| Formula | Symmetry | Theory | Remark | Result |
|---|---|---|---|---|
| CdSe<sub>2</sub>O<sub>5</sub> | C2/c | hybrid DFT (HSE06) | - | calculated band-gap energy 4.60 eV |
| I4/mmm TiAl3(001) on P4/nmm SnO(001) | - | r2SCAN+rVV10 | - | minimum distance across the interface d<sub>min</sub> 2.73 Å; interface dipole (ID) 0.270 eV |
| LiH(100)/CaTe(100) | - | r2SCAN+rVV10 | - | work of separation 0.350 J m⁻²; minimum distance across the interface d<sub>min</sub> 2.41 Å; interface dipole (ID) -0.495 eV |
| P-1 HfZrO4(101) [baddeleyite (-101)] on Pnma SrGd2O4(001) | - | r2SCAN+rVV10 with HSE06 band edges | 4f levels left out | VBO (film relative to the substrate) 0.163 eV; CBO (film relative to the substrate) 0.443 eV |
| MoTeSe/WSSe van der Waals heterostructure | - | r2SCAN+rVV10 with HSE06 band edges | - | CBO (top layer relative to the bottom layer) -0.827 eV |
| Fm-3m LiBr(100) on F-43m AlP(100) | - | r2SCAN+rVV10 | - | work of separation 0.685 J m⁻²; minimum distance across the interface d<sub>min</sub> 2.55 Å; interface dipole (ID) -1.67 eV |
| Cs<sub>2</sub>SnCl<sub>6</sub>(110) with a cubic ZnS(110) overlayer | - | r2SCAN+rVV10 with HSE06 band edges | - | VBO (film relative to the substrate) 2.40 eV; CBO (film relative to the substrate) 1.89 eV |
| TiRe(110)/LaSF(001) Schottky contact | - | r2SCAN+rVV10 with HSE06 band edges | this method failed a lab check: a barrier's change between two metals on one substrate | barrier height Φ<sub>Bn</sub> -0.0742 eV; barrier height Φ<sub>Bp</sub> 2.43 eV |
| Pm-3m ScPt3(111) on Pmc21 AlGaN2(100) [wurtzite (11-20)] | - | r2SCAN+rVV10 | - | minimum distance across the interface d<sub>min</sub> 2.14 Å; interface dipole (ID) 0.450 eV |
| RbPrSe<sub>2</sub>(10-11) with a BaTe<sub>3</sub>(100) overlayer, lattice match 2 | - | r2SCAN+rVV10 with HSE06 band edges | 4f levels left out | VBO (film relative to the substrate) 0.495 eV; CBO (film relative to the substrate) -0.637 eV |
| PdSe(001)/Cu<sub>3</sub>TaTe<sub>4</sub>(100) | - | r2SCAN+rVV10 | - | work of separation 0.983 J m⁻²; minimum distance across the interface d<sub>min</sub> 2.42 Å; interface dipole (ID) 1.30 eV |
| hexagonal Co(10-11)/Pd<sub>5</sub>B<sub>2</sub>(201) | - | r2SCAN+rVV10 | - | work of separation 3.90 J m⁻²; minimum distance across the interface d<sub>min</sub> 2.03 Å; Φ(film) − Φ(substrate) 0.0436 eV |